{"compound": "gallium mononitride (GaN)", "system": "silver incorporated on the gallium sublattice (Ag_Ga), net spin 3 μB at charge +1 and 2 μB at charge 0", "method": "r²SCAN", "remark": "such values missed their lab check", "emission bandwidth at 0 K for electron capture by a center of charge +1 [eV]": 0.32}
{"compound": "monoclinic ZrO2", "space_group": "P21/c", "system": "S on O's site, on the O site with 3 Zr neighbours at a mean 2.09 Å, net spin 1 μB at charge +1 and 0 μB at charge 0", "method": "HSE06", "remark": "it has rearranged away from the named sites; one charge is never the lowest (negative U); such values missed their lab check", "emission bandwidth at 0 K for electron capture by a center of charge +1 [eV]": 0.61}
{"compound": "monoclinic hafnium(IV) oxide", "system": "oxygen vacancy defect (Vac_O), on the O site with 4 Hf neighbours at a mean 2.20 Å, net spin 1 μB at charge -1 and 2 μB at charge -2", "method": "HSE06", "remark": "the spin is unsure; the host also self-traps holes; such values missed their lab check", "spectral width of the emission at T = 0 K (h⁺ capture, initial q = -2) [eV]": 0.44}
{"compound": "4H-carborundum", "system": "carbon divacancy (Vac_C–Vac_C), on the hexagonal site of C and the quasi-cubic site of C, net spin 0 μB at charge +2 and 1 μB at charge +1", "method": "r²SCAN", "remark": "such values missed their lab check", "emission bandwidth at 0 K for electron capture by a center of charge +2 [eV]": 0.38}